Simulation summary

Within DD-r2SCANH, Ba3O9SrTa2 [P-3m1, no. 164] is found to have a calculated minimum vertical band gap of 6.114 eV.

HgScOSe [C2/m] was studied in HSE06, where its calculated minimum vertical band gap equals 2.031 eV.

Within GW (G0W0@r2SCAN), Ga2MgN4Si [I-42m, no. 121] (+3% (001) biaxial strain) is found to have a calculated minimum vertical band gap of 4.340 eV.

CoSiV [F-43m, no. 216] (+2.4% (001) biaxial strain) was studied in TASK, where its calculated minimum vertical band gap equals 1.330 eV.